First-principles data

According to RPBE on rescaled rev-vdW-DF2 geometries, outward O diffusion at NiSi(010) (Ni/Si termination) (axes b < a < c, 1.7 O atoms/nm², from its most stable site 2.15 to 4.3 Å deep to that up to 2.15 Å deep) (remark: not checked against measurements; metastable, as a structure with a displaced host atom lies lower; the saddle leads to a state with a displaced host atom) has an overall barrier (without zero-point energy) of 0.10 eV.
According to HSE06-D3(BJ)//r2SCAN+rVV10, the etch step (*C)3Si• + CF3I(g) → (*C)3SiI + CF3(g) (the dangling bond taking I from CF3I) on H-terminated 4H-SiC(0001) (one H per surface Si atom) (0.98 nm² cell) (remark: this method missed its lab check on barriers; no saddle was found; on the hexagonally stacked one of this polytype's two terraces; semilocal DFT tends to lower or remove radicals' barriers) has an overall barrier (largest rise from any state to a later one, desorption included) of 0.08 eV.
At the rev-vdW-DF2//r2SCAN+rVV10 level, the reaction O-H* + Si2Cl6 → O-Si(SiCl3)Cl2* + HCl (first ligand exchange; SiCl3 = trichlorosilyl) on dried amorphous SiO2, with strained, exposed Si and 1.4 free OH per nm² (1.45 nm² cell) (remark: r2SCAN+rVV10 missed its lab check on barriers; includes a rearrangement after desorption; may bind too strongly, as part of the slab is held; one patch of a glass that a learned potential made) shows an overall barrier (largest rise from any state to a later one, desorption included) of 0.89 eV.
According to rev-vdW-DF2//r2SCAN+rVV10, the reaction Si-H* + Al(acac)3 → Si-Al(acac)2* + Hacac (ligand exchange on a hydrogen-ended surface) on H-terminated Si(100)-(2×1) with one H per dimer atom (1.18 nm² cell) (remark: not checked against measurements; crowded by its periodic images; includes a rearrangement after desorption) has an overall barrier (largest rise from any state to a later one, desorption included) of 2.26 eV.
According to rev-vdW-DF2//r2SCAN+rVV10, the reaction P(SiH3)3(g) + Cl* → P(SiH3)2* + SiH3Cl(g) (exchange with a surface group; the two bonds swap partners) at a surface Ge atom on Cl-terminated Ge(001)-(2×1) (2.56 nm² cell) (remark: not checked against measurements; includes a rearrangement after desorption) has an overall barrier (largest rise from any state to a later one, desorption included) of 0.67 eV.
According to RPBE on rescaled rev-vdW-DF2 geometries, inward diffusion of N at the stepped Ru(10-15) surface (the most weakly bound atom of an adsorbed layer of 9.9 N atoms/nm² (10 per cell), with the others left on the surface, from its most stable site on the surface to that up to 2.15 Å deep) (remark: not checked against measurements; metastable, as a structure with two adatoms bonded lies lower; the saddle leads to a state with another adatom moved) has an overall barrier (without zero-point energy) of 1.56 eV.
At the r2SCAN+rVV10 level, the ligand transfer F* + SiHCl(CH3)2 → Cl* + SiHF(CH3)2, which hands Cl to a top In atom (originally bonded to 6 F) on (01-12) surface of InF3 (1.17 nm² cell) (remark: this method missed its lab check on barriers; a more strongly bound state lies off this path) shows an overall barrier (largest rise from any state to a later one, desorption included) of 0.49 eV.
According to rev-vdW-DF2, outward diffusion of H at the Si-terminated PtSi(011) surface (axes b < a < c, the most weakly bound atom of an adsorbed layer of 10.1 H atoms/nm² (8 per cell), with the others left on the surface, from its most stable site up to 2.37 Å deep to that on the surface) (remark: not checked against measurements) has an overall barrier (without zero-point energy) of 0.22 eV, a zero-point correction to the barrier of 0.01 eV and a rate prefactor (300 °C) of 7e+12 s⁻¹.
According to RPBE on rescaled rev-vdW-DF2 geometries, nitrogen outdiffusion at the rhodium (100) surface (the most weakly bound atom of an adsorbed layer of 10.4 N atoms/nm² (6 per cell), with the others left on the surface, from its most stable site up to 2.15 Å deep to that on the surface) (remark: not checked against measurements; a whole plane shifted sideways, so it may depend on the slab's size; metastable, as a structure with one of the layer's atoms under the surface lies lower; a lower route may have been missed) has an overall barrier (without zero-point energy) of 0.34 eV.
According to r2SCAN+rVV10 on rescaled rev-vdW-DF2 geometries, out-diffusion of H toward the Si/Ti-terminated C54 TiSi2(131) surface (axes a < b < c, the most weakly bound atom of an adsorbed layer of 9.5 H atoms/nm² (7 per cell), with the others left on the surface, from its most stable site 2.15 to 4.3 Å deep to that up to 2.15 Å deep) (remark: not checked against measurements) has an overall barrier (without zero-point energy) of 0.51 eV.
According to r2SCAN+rVV10 on rescaled rev-vdW-DF2 geometries, Cl diffusion toward the bulk at the Al-terminated Al3Ta(110) surface (1.4 Cl atoms/nm², from its most stable site on the surface to that 2.15 to 5 Å deep) (remark: not checked against measurements; the saddle leads to a state with a displaced host atom) has an overall barrier (without zero-point energy) of 7.62 eV.
According to RPBE//r2SCAN+rVV10, the ligand transfer F* + HBr → Br* + HF, which hands Br to a top Hf atom (originally bonded to 5 F and 3 O) on surface-fluorinated monoclinic HfO2(-111) (F coverage: 18.3 atoms/nm²) (1.31 nm² cell) (remark: r2SCAN+rVV10 missed its lab check on barriers; a higher saddle may lie on the way; a lower path may exist; a surface atom is also pulled from its site; other bonds change too; the product has a lower form; the saddle covers only part of the step; the starting site has a lower form; the surface is metastable, as it has a lower form) has an overall barrier (largest rise from any state to a later one, desorption included) of 0.28 eV.